Calculated properties

Calculations on F on O's site next to Si on La's site in hexagonal La2O3 (space group P-3m1) (charge +1, spin 1/2, on the O site with 6 La at a mean 2.73 Å, about C1 symmetry, nucleus: La with 7 O at 2.33 to 2.77 Å, 6.69 Å from the atom with the most spin) with DD-PBE0 on HSE06 geometries (remark: hardly checked against measurements for such a metal; this charge is never the stable one; the cell is far too small for this state; the orbital term is left out, and may be large; the isotropic part lacks core polarization) yield a ¹³⁹La Fermi contact hyperfine coupling of 24.8 MHz and an anisotropic ¹³⁹La hyperfine coupling constant b (A∥ = a + 2b) of -0.39 MHz.